Simulation summary

## orthorhombic Ti<sub>2</sub>CrCN<sub>2</sub> in Fmm2
MS-B86bl results
density of states within about 0.4 eV of the Fermi level: 0.267 states/eV per atom
largest spin moment on one atom: 2.385 μB

## tetragonal Ti<sub>2</sub>ZnGa in P4/mmm, +3.6% biaxial strain in the (001) plane, other dimensions held
WC results
density of states within about 0.2 eV of the Fermi level: 0.967 states/eV per atom

## tetragonal NbMnNi<sub>2</sub> in I4/mmm
MACE-MPA-0 (machine-learned potential) results
formation energy: -0.17 eV per atom

## orthorhombic MgHg<sub>4</sub>STe<sub>4</sub> in Imm2
HSE results
calculated band gap: 0.30 eV